Simulation summary

formula	symmetry	observed	functional	remark	formation energy [eV per atom]
alpha-Al2O3	R-3c	formation enthalpy -1675 kJ/mol, or -3.472 eV/atom (corundum)	SevenNet-l3i5 (machine-learned potential)	-	-3.02
Bi₃SbTe₆	No. 8	-	PBE+D3	doubtful: it includes the strain energy of another functional's geometry	-0.21
ordered Cd₀.₅Zn₀.₅Se	No. 160	-	PET-OMat-S+D3(BJ) (machine-learned potential)	-	-0.58
ordered Ga₀.₂₅Al₀.₇₅Sb₀.₅As₀.₅	No. 38	-	r2SCAN+D3(BJ)	doubtful: it includes the strain energy of another functional's geometry	-0.36
ordered Be₂Zn₃Se₁.₅S₀.₅Te₃	No. 6	-	revPBE	doubtful: it includes the strain energy of another functional's geometry	-0.48
TaMo	Cmmm	-	PET-OMat-S (machine-learned potential)	-	-0.09
MnP-type WP	-	-	vdW-DF-cx	doubtful: it includes the strain energy of another functional's geometry	-0.41
MoRu₂IrO₈	No. 6	-	LDA	doubtful: it includes the strain energy of another functional's geometry	-1.54